DFT results

| Crystal | Method | Common logarithm of the specific contact resistance ρ_c in Ω·cm² |
|---|---|---|
| B substituting for Si in plane 3 (site 2, 4 Si neighbors) at the a-Ti₀.₃₃Si₀.₆₇/Si interface, sample 3 | a tunnelling model on HSE06+SOC | -9.38 |